DFT results

Crystal  Functional  Remark  Result
bilayer MnTe2  r²SCAN+rVV10  -  interlayer normal stiffness 70.0 GPa/nm; shear stiffness per unit area 22.6 GPa/nm; vdW gap between facing atomic planes 3.036 angstrom
stack of two ThTe2 monolayers  r²SCAN+rVV10  -  interlayer normal stiffness 38.4 GPa/nm; shear stiffness per unit area 8.9 GPa/nm; vdW gap between facing atomic planes 3.331 angstrom
bilayer InGeTe3  r²SCAN+rVV10  -  interlayer normal stiffness 39.0 GPa/nm; shear stiffness per unit area 12.2 GPa/nm; vdW gap between facing atomic planes 3.425 angstrom
stack of two TcO3F monolayers  r²SCAN+rVV10  this method failed a lab check: normal stiffness  interlayer normal stiffness 61.6 GPa/nm